Simulation summary

At the r2SCAN+rVV10 level, a Br-on-Te substitution (Br_Te) in alpha-arsenic telluride (4i site, CN = 3 (As), mean d = 2.80 Å) (remark: this charge state isn't settled) shows a shortest Br–As separation, defect charge +1 of 2.77 Å and a Br dopant offset from the lattice site at q = +1 of 0.10 Å.